Formula & Symmetry & Method & Result \\
\hline
MnGa$_2$F$_6$ & #74 & r2SCAN+U & magnetic moment per atom 0.00 Bohr magnetons per atom \\
MnNi$_{15}$Zn$_4$ & #123 & r²SCAN & max. atomic moment 3.46 Bohr magnetons; magnetization 0.56 T; abs(P(E$_F$)) 50 %; FM stabilisation energy against the most favourable competing order 9 meV per magnetic atom \\
Sr$_2$Ag$_2$In & #15 & r²SCAN & volume per atom 28.3 Å3/atom \\
La9Co2Sn3 & P-3m1 & r²SCAN & ΔE$_f$ -0.49 eV atom⁻¹ \\